crystal	symmetry	case	theory	result
HfIn<sub>2</sub>Br<sub>2</sub>I<sub>4</sub>	No. 12	biaxial ε<sub>∥</sub> = +1.5%, (100) plane	DFT-PBEsol	calculated bandgap 1.84 eV
TiCu<sub>2</sub>S<sub>2</sub>Te	No. 44	-	MACE-MPA-0 (machine-learned potential)	Voigt–Reuss–Hill shear modulus 14.85 GPa; Hill-averaged Young's modulus 40.82 GPa; ν<sub>VRH</sub> 0.374; longitudinal wave velocity of the polycrystalline aggregate 3.978 km s⁻¹; polycrystalline shear wave velocity 1.782 km s⁻¹; Θ<sub>D</sub> (elastic) 214.6 K
Al<sub>3</sub>Pd<sub>2</sub>Sc	No. 191	-	r2SCAN-L	enthalpy of formation -0.74 eV/atom
Sr2CaPBi	P4/mmm	at 1.5 GPa	PET-OMAD-S (machine-learned potential)	average volume per atom 33.5 Å^3/atom